- Ca2CrRh3 (No. 166): SevenNet-0 (machine-learned potential) average volume per atom 18.1 Å3/atom
- alpha-elemental boron (No. 166), [11-20] axis strained uniaxially by +1.6%: HSE03 computed band gap Eg 1.95 eV [experimental value: unstrained B (phase not stated): band gap 1.5 eV (300 K)]